Calculated properties

Pd diffusing by the vacancy mechanism in Ta2AlC in P63/mmc (replacing aluminum, with an aluminum-site vacancy as its partner) was studied in PBEsol on r²SCAN geometries (remark: the same calculation in r2SCAN missed its lab check), where its Q at fixed vacancy concentration equals 0.86 eV.
Within r2SCAN, Bi migration by the vacancy mechanism in MoP in P-6m2 (on P's site, paired with a vacancy of P) (remark: this method missed its lab check) is found to have a Q at fixed vacancy concentration of 2.44 eV.
Sb diffusing by the vacancy mechanism in ZrN in Fm-3m (replacing zirconium, with a zirconium-site vacancy as its partner) was studied in RPBE on r²SCAN geometries (remark: the same calculation in r2SCAN missed its lab check), where its Q at fixed vacancy concentration equals 3.40 eV.
K migration by the vacancy mechanism in HfB2 in P6/mmm (on Hf's site, paired with a vacancy of Hf) was studied in PBEsol on r²SCAN geometries (remark: the same calculation in r2SCAN missed its lab check; may not be converged with the cell's size), where its Q at fixed vacancy concentration equals 6.00 eV.